Calculated properties

rhombohedral Mg2 Ni1 Zn3 (R-3m) by r2SCAN+rVV10 -> magnetization M 0.00 Bohr magnetons per atom
U2O2Se (P-3m1), (01-11) surface by r²SCAN -> r2SCAN E$_{ads}$(H$_{2}$, molecular) -0.11 eV
rhombohedral In2 Te6 Zn3 (R3) by HSE06 -> calculated smallest direct gap 1.56 eV, calculated SOC-corrected band gap 1.25 eV
orthorhombic Al1 Na1 P2 S6 (Fdd2) by r2SCAN, without spin-orbit coupling, over all directions -> m$_{e}$* 0.88 m_e
wurtzite-stannite Cu$_{2}$CdSiSe$_{4}$ by r²SCAN -> modulus of rigidity 26 GPa, Young's modulus (Y) 68 GPa
rhombohedral Cu7 Li3 P4 (R3m) by r²SCAN -> volume 12.8 A^3/atom
YTi15S32 (R-3m) by r2SCANh -> calculated bandgap 0.00 eV
triclinic B11 Cr1 O54 S12 (P1) by r2SCAN+rVV10 -> incompressibility 40 GPa